HSE run on PbTi2O5 (Pmmn), neutral O vacancy (2-fold site), 32-atom cell, from the pure elements finished: formation energy = 5.53 eV
N12 run on Li2PtF6 (P42/mnm), neutral H interstitial, 36-atom cell, from the pure elements (remark: doubtful: it includes the strain energy of another functional's geometry) finished: formation energy = 0.47 eV
r²SCAN+D3(BJ) run on HfSn4S6Se4 (P3m1, trigonal), neutral S vacancy (site 3 of 6), 45-atom cell, μi = μi(pure element) finished: formation energy = 1.89 eV
optPBE-vdW run on Ga2AlAs2Sb (Pm, monoclinic), neutral As vacancy (site 4 of 4), 24-atom cell, μi = μi(pure element) finished: formation energy = 3.07 eV
HSE06+D3(BJ) run on Ga8Te3Se4S (Pm, monoclinic), neutral antisite S on the Te sublattice (site 2 of 3), 32-atom cell, μi = μi(pure element) (remark: doubtful: it includes the strain energy of another functional's geometry) finished: formation energy = -0.71 eV
PET-OMat-S (machine-learned potential) run on MoCr2 (Fd-3m), neutral Mo vacancy, 24-atom cell, Mo-rich finished: formation energy = 3.43 eV
GGA-PBEsol run on Zr5RuSb3 (P63/mcm, hexagonal), neutral Ru vacancy, 36-atom cell, μi = μi(pure element) finished: formation energy = 0.37 eV
MACE-MPA-0+D3(BJ) (machine-learned potential) run on NaBaScSi2O7 (P21/m, monoclinic), neutral O vacancy (site 2 of 5), 24-atom cell, μi = μi(pure element) finished: formation energy = 6.43 eV